Calculated properties

* unsupported 8-cation-layer HfO2 (101) slab cleaved from the monoclinic P21/c phase, each surface carrying 2 added H2O per 41 Å²: one-shot HSE06 on r2SCAN+rVV10 orbitals and geometries (remark: the same calculation in r2SCAN+rVV10 missed its lab check) surface energy (mean of both faces, relative to the crystal and free H2O at 0 K) 0.3 J/m2, energy change from the bare film (per H2O taken up, negative if favorable) -1.770 eV
* a free-standing (-111) film of 4 cation layers cut from monoclinic (P21/c) ZrO2, bare: PBEsol on r2SCAN+rVV10 geometries (remark: not checked against measurements) surface energy (mean of both faces) 1.1 J/m2, energy relative to the bulk monoclinic (P21/c) phase 374.4 meV per cation, magnitude of the difference between its faces' vacuum levels 0.00 eV
* substrate-free Hf0.5Zr0.5O2 film 5 cation layers thick, cut parallel to the (101) plane of the tetragonal P42/nmc crystal, Miller indices referred to a 3.6 × 3.6 × 5.2 Å cell, alternating Hf and Zr planes, 3 HCl adsorbed per 45 Å² cell on each surface: PBEsol on r2SCAN+rVV10 geometries (remark: not checked against measurements; it may have no barrier to the lower form; only metastable) surface energy (mean of both faces, relative to the crystal and free HCl at 0 K) -0.1 J/m2, energy relative to the bulk monoclinic (P21/c) phase and free HCl at 0 K 65.0 meV per cation, energy change from the bare film (per HCl taken up, negative if favorable) -1.280 eV